At the DFT-LDA level, monoclinic PbGe₃STe₂Se (space group Pm) (remark: doubtful: it includes the strain energy of another functional's geometry) shows a mixing enthalpy with respect to Pm PbGe₃SSe₃ and Pm PbGe₃STe₃ of -7.675 meV atom⁻¹.
According to PET-OMat-S (machine-learned potential), monoclinic PbGe₃STeSe₂ (space group Pm) (remark: doubtful: it includes the strain energy of another functional's geometry) has a mixing enthalpy with respect to Pm PbGe₃SSe₃ and Pm PbGe₃STe₃ of -3.199 meV atom⁻¹.